Calculated properties

Ti$_4$W$_5$ in P-3m1
functional: HSE03
density of states within about 0.2 eV of the Fermi level: 0.987 states/eV per atom

Fr$_2$PdF$_5$ in P4/mmm, +0.5% biaxial strain in the (001) plane
functional: PBEsol
density of states within about 0.2 eV of the Fermi level: 0.070 states/eV per atom
energy relative to the unstrained cell: -0.125 meV/atom
mean in-plane stress, positive in tension: 0.186 GPa

Zr$_5$AlC$_2$ in P-6m2
functional: PBEsol
density of states within about 0.2 eV of the Fermi level: 0.432 states/eV per atom

Sc$_4$Fe$_3$Pd in Cmmm
functional: r2SCAN
density of states within about 0.2 eV of the Fermi level: 0.869 states/eV per atom
spin polarisation near the Fermi level: -36.21 %

Bi$_2$AsS in R-3m
functional: AM05
density of states within about 0.2 eV of the Fermi level: 0.504 states/eV per atom
mean Fermi velocity: 8.267 10⁵ m/s

Ti$_3$Ni$_2$Si$_3$Ge in Cm
functional: r2SCAN-L
density of states within about 0.2 eV of the Fermi level: 0.481 states/eV per atom

monoclinic VReS4 in Cm, 4 GPa
functional: HSEsol
remark: doubtful: differences from other cells or methods may come from unequal k-meshes, smearings or other settings
density of states within about 0.2 eV of the Fermi level: 0.290 states/eV per atom

Au$_3$Si in Pm-3m
functional: r2SCAN+SOC
density of states within about 0.2 eV of the Fermi level: 0.352 states/eV per atom

NiWSb$_2$ in P6$_3$/mmc
functional: PBEsol
density of states within about 0.2 eV of the Fermi level: 0.419 states/eV per atom
shear modulus (Hill average): 65.94 GPa
Young's modulus (Hill average): 171.8 GPa
elastic constant C11: 190.6 GPa
elastic constant C12: 102.2 GPa
elastic constant C13: 126.3 GPa

TiSTe in P3m1, +1.2% biaxial strain in the (0001) plane
functional: HSE06+D3(BJ)
density of states within about 0.2 eV of the Fermi level: 0.166 states/eV per atom

Zr$_2$B$_3$ in Cmcm, -1% uniaxial strain along [001]
functional: vdW-DF2
density of states within about 0.2 eV of the Fermi level: 0.379 states/eV per atom

BaRh$_3$Zn$_2$ in P6/mmm, -1.2% biaxial strain in the (0001) plane
functional: vdW-DF-C09
remark: doubtful: the average over energy may be far from the value at the Fermi level itself, and can even change the other way
density of states within about 0.2 eV of the Fermi level: 1.149 states/eV per atom

HfMo$_3$N$_4$ in C2/m
functional: vdW-DF-cx
density of states within about 0.2 eV of the Fermi level: 0.372 states/eV per atom

BaAu5Zn in I-4m2
functional: PBEsol
density of states within about 0.2 eV of the Fermi level: 0.404 states/eV per atom

Ti$_6$C in P-31m
functional: PBEsol
density of states within about 0.2 eV of the Fermi level: 0.946 states/eV per atom
shear modulus (Hill average): 69.68 GPa
Young's modulus (Hill average): 177.7 GPa
elastic constant C11: 231.9 GPa
elastic constant C12: 77.50 GPa
elastic constant C13: 82.66 GPa

Hf$_3$B$_2$ in P4/mbm, on the lattice of Ta3B2
functional: OFR2
density of states within about 0.2 eV of the Fermi level: 0.802 states/eV per atom

VNi$_2$Te$_6$ in C2/m
functional: LDA
density of states within about 0.2 eV of the Fermi level: 0.605 states/eV per atom
spin polarisation near the Fermi level: 34.66 %
largest spin moment on one atom: 1.973 μB

CuAl$_8$ in I4/mmm, on the lattice of NbAl8
functional: MS0
density of states within about 0.2 eV of the Fermi level: 0.334 states/eV per atom

Hf2Ni3Si4 in P-3m1
functional: r2SCAN
density of states within about 0.2 eV of the Fermi level: 0.319 states/eV per atom

Cr$_2$GeN in P6$_3$/mmc, on the lattice of Ti2GeN
functional: v2-sregTM
density of states within about 0.2 eV of the Fermi level: 0.638 states/eV per atom
spin polarisation near the Fermi level: 20.34 %
largest spin moment on one atom: 2.515 μB

Y$_3$RuGa$_3$Ge$_2$ in P-62m
functional: optB88-vdW
density of states within about 0.2 eV of the Fermi level: 0.367 states/eV per atom

Ba$_2$IrPdO$_6$ in Fm-3m
functional: vdW-DF
density of states within about 0.2 eV of the Fermi level: 1.427 states/eV per atom

GaSb in P2/m
functional: LDA (VWN)
density of states within about 0.2 eV of the Fermi level: 0.458 states/eV per atom
mean Fermi velocity: 10.34 10⁵ m/s

YAgCuCd in F-43m
functional: optPBE-vdW
density of states within about 0.2 eV of the Fermi level: 0.758 states/eV per atom
mean Fermi velocity: 4.672 10⁵ m/s

Ti4WC2N3 in R3m
functional: r2SCAN-L
density of states within about 0.2 eV of the Fermi level: 0.409 states/eV per atom

AlB2-type BaGa$_2$ in P6/mmm
functional: HSE06
density of states within about 0.2 eV of the Fermi level: 0.457 states/eV per atom
mean Fermi velocity: 4.160 10⁵ m/s

Al$_4$BN$_4$P in R3m, at 1 GPa
functional: MS-PBEl
density of states within about 0.2 eV of the Fermi level: 0.110 states/eV per atom

MoSi2-type Au2Al in I4/mmm
functional: OFR2
density of states within about 0.2 eV of the Fermi level: 0.237 states/eV per atom
mean Fermi velocity: 11.62 10⁵ m/s

Pb$_2$SnZnTe$_4$ in P4/mmm, at 8 GPa
functional: TPSS
density of states within about 0.2 eV of the Fermi level: 0.207 states/eV per atom

Sc$_2$TeSe in P4/mmm
functional: rSCAN
density of states within about 0.2 eV of the Fermi level: 0.699 states/eV per atom
mean Fermi velocity: 5.544 10⁵ m/s

UNi$_4$Al in F-43m, +1% biaxial strain in the (001) plane
functional: BEEF-vdW
density of states within about 0.2 eV of the Fermi level: 1.701 states/eV per atom
energy relative to the unstrained cell: 1.587 meV/atom
mean in-plane stress, positive in tension: 1.859 GPa

Cs$_2$ZnCl$_3$F$_2$ in Amm2, +1% uniaxial strain along [010]
functional: revTPSS
density of states within about 0.2 eV of the Fermi level: 1.121 states/eV per atom